Computed values

Within transition-state theory on rev-vdW-DF2//r²SCAN+rVV10, the reaction [C5H9O2]* + HfCl4 → Cl* + [C5H9O2]HfCl3 at a full inhibitor layer of pivalic acid (bound by tBuCOOH + OH* → C5H9O2* + H2O; 2.8 per nm²), less one molecule per cell, on amorphous SiO2 with 4.1 OH/nm² (supercell area 1.45 nm², p_gas = 10 Pa) (remark: not checked against measurements; one patch of a glass that a learned potential made; the slab has a lower form; with estimated vibrations) is found to have a log10 of the rate constant of the reaction from the adsorbed state in s⁻¹ (250 °C) of -1.5.